Simulation summary

Q: What does DFT (r2SCAN) give for Ir8 Ni1 Rh2 in C2/m?
A: The electronic DOS at the Fermi energy is 0.99 per eV per atom.

Q: What does DFT (r2SCAN) give for Ir2 La3 Mg1 in Ibam?
A: The electronic DOS at the Fermi energy is 0.56 per eV per atom.

Q: What does DFT (r2SCAN) give for Al5 Co4 Fe1 in P4/mmm?
A: The electronic DOS at the Fermi energy is 0.20 per eV per atom.

Task: estimate the DFT (r2SCAN) result for Ag1 Pd2 Zn2 in P4/mbm.
Answer: electronic DOS at the Fermi energy 0.26 per eV per atom